Task: estimate the DD-r2SCAN result for N on O's site in monoclinic HfO2 in P21/c (on the O site with 3 Hf neighbours at a mean 2.08 Å, net spin 0 μB at charge +1 and 1 μB at charge 0) (remark: one charge is never the lowest (negative U); a lower electronic state was found; one vibration describes it poorly; the carrier changes its orbital on the way; such barriers missed their lab check, and real ones can be far lower).
Answer: Marcus capture barrier (electron capture at charge +1) 0.14 eV